First-principles data

freestanding Ga$_{2}$O$_{3}$ membrane with (001) faces and 6 cation layers, taken from the β polymorph (C2/m), 2 HF adsorbed per side per 37 Å², (2×1) surface unit cell, indices of the 12.2 × 3.0 × 5.8 Å bulk cell by r2SCAN+rVV10 (remark: not checked against measurements) -> in-plane surface stress τ in the direction of the 6.08 Å cell vector (positive in tension) -0.91 N/m, transverse surface stress (90° to the 6.08 Å cell axis, tensile > 0) -0.60 N/m, absolute in-plane shear surface stress parallel to the 6.08 Å cell edge 0.00 N/m